Formula  Space group  System  Theory  Remark  Result
Ru3Cu3Al2  R-3m  -  LDA  -  density of electronic states g(E) within roughly 0.4 eV on either side of the Fermi level 0.691 states/eV per atom
Ga2Al2As3Sb  R3m  (11-20) slab, d_slab = 10.4 Å  PBE  -  surface formation energy 0.53 J/m^2
MgSnSTe  R3m  (11-20) slab, d_slab = 6.1 Å  r²SCAN  doubtful: it includes the strain energy of another functional's geometry  surface formation energy 0.25 J/m^2
In2Sc2GaAlN6  Cm  -  SevenNet-l3i5 (machine-learned potential)  -  bulk modulus B_0 141 GPa